Simulation summary

Ni3CuAl2 (space group P-3m1) by PBE -> V/N 11.8 Å3/atom